- T′-La2PdO4 (I4/mmm), on the lattice of La2CuO4: r²SCAN density of states within about 0.2 eV of the Fermi level 0.422 states/eV per atom
- PdGa2 (Fm-3m): r²SCAN-L density of states within about 0.2 eV of the Fermi level 0.387 states/eV per atom, mean Fermi velocity 10.45 10⁵ m/s
- Pb3Mg2 (R-3m), applied [0001]–[11-20] shear of +2.4%: GGA-PBEsol density of states within about 0.2 eV of the Fermi level 0.496 states/eV per atom, energy relative to the unstrained cell -0.174 meV/atom, shear stress -0.016 GPa
- BaFeRhP2 (I-4m2): rVV10 density of states within about 0.2 eV of the Fermi level 0.472 states/eV per atom
- AuNbBaAs2 (I-4m2), in the BaNbNiAs2 lattice: GGA-PBEsol density of states within about 0.2 eV of the Fermi level 0.896 states/eV per atom, Drude plasma energy (mean over directions) 2.274 eV, Drude plasma energy (in the basal plane) 2.356 eV, Drude plasma energy (along c) 2.099 eV, resistivity times mean free path, ρλ (mean over directions) 23.15 10⁻¹⁶ Ω m², resistivity times mean free path, ρλ (in the basal plane) 21.34 10⁻¹⁶ Ω m²
- Pt3Ag2Cu (P-3m1): HSE06 density of states within about 0.2 eV of the Fermi level 0.301 states/eV per atom
- NbBSe (R-3m), +1.5% axial strain in the [1-100] direction: r²SCAN+rVV10 density of states within about 0.2 eV of the Fermi level 0.202 states/eV per atom, energy relative to the unstrained cell 2.759 meV/atom, uniaxial stress, positive in tension 3.784 GPa
- MoTiSi2C4 (P3m1), P = 12 GPa: HSE06 density of states within about 0.2 eV of the Fermi level 0.133 states/eV per atom
- Co3V2 (I4/mmm): GGA-PBEsol density of states within about 0.2 eV of the Fermi level 0.977 states/eV per atom, spin polarisation near the Fermi level -16.76 %, shear modulus (Hill average) 87.94 GPa, Young's modulus (Hill average) 234.9 GPa, elastic constant C11 418.0 GPa, elastic constant C12 103.9 GPa
- PbTi5 (Cmmm): r²SCAN density of states within about 0.2 eV of the Fermi level 1.131 states/eV per atom
- Pd3Sc2Mg (P4/mmm): AM05 (remark: doubtful) density of states within about 0.2 eV of the Fermi level 0.490 states/eV per atom
- Pb2Mn (I4/mcm), applied [110]–[001] shear of +4.5%: GGA-PBEsol density of states within about 0.2 eV of the Fermi level 0.680 states/eV per atom, largest spin moment on one atom 3.511 μB, energy relative to the unstrained cell 3.298 meV/atom, shear stress 1.029 GPa
- Cu3InY2 (P4mm): HSE03+SOC density of states within about 0.2 eV of the Fermi level 0.554 states/eV per atom
- Cu2ZrSr (P4/mmm): vdW-DF2 density of states within about 0.2 eV of the Fermi level 1.038 states/eV per atom, mean Fermi velocity 2.640 10⁵ m/s
- Ti6ZnTe2 (P-62m): SG4 (remark: doubtful: the average over energy may be far from the value at the Fermi level itself, and can even change the other way) density of states within about 0.2 eV of the Fermi level 0.852 states/eV per atom
- BaSr2Mg (P4mm): WC density of states within about 0.2 eV of the Fermi level 1.118 states/eV per atom, mean Fermi velocity 2.567 10⁵ m/s
- RuWTaTi (P4mm): r²SCAN density of states within about 0.2 eV of the Fermi level 0.567 states/eV per atom, mean Fermi velocity 4.698 10⁵ m/s, Drude plasma energy (mean over directions) 5.516 eV, Drude plasma energy (in the basal plane) 5.772 eV, Drude plasma energy (along c) 4.965 eV, resistivity times mean free path, ρλ (mean over directions) 10.63 10⁻¹⁶ Ω m²
- GaTi3C (Pm-3m): SG4 density of states within about 0.2 eV of the Fermi level 0.596 states/eV per atom, shear modulus (Hill average) 107.4 GPa, Young's modulus (Hill average) 264.8 GPa, elastic constant C11 357.4 GPa, elastic constant C12 69.30 GPa, elastic constant C44 88.06 GPa
- Cu4Sn (I4/m), -1.6% biaxial strain in the (001) plane: LDA density of states within about 0.2 eV of the Fermi level 0.266 states/eV per atom
- AlZr2C (R3m): HSE12 density of states within about 0.2 eV of the Fermi level 0.199 states/eV per atom, mean Fermi velocity 7.083 10⁵ m/s
- Al4Ir5W (P4/mmm): HSE06 density of states within about 0.2 eV of the Fermi level 0.105 states/eV per atom
- ZrSe3 (P21/m), biaxial ε∥ = -3%, (001) plane: rVV10 density of states within about 0.2 eV of the Fermi level 0.168 states/eV per atom, energy relative to the unstrained cell 17.35 meV/atom, mean in-plane stress, positive in tension -3.736 GPa
- PdCo3Ni2 (P-6m2): optB88-vdW density of states within about 0.2 eV of the Fermi level 1.108 states/eV per atom, spin polarisation near the Fermi level -71.22 %, largest spin moment on one atom 1.754 μB
- AlAu5In (P4/mmm): HSE06 density of states within about 0.2 eV of the Fermi level 0.256 states/eV per atom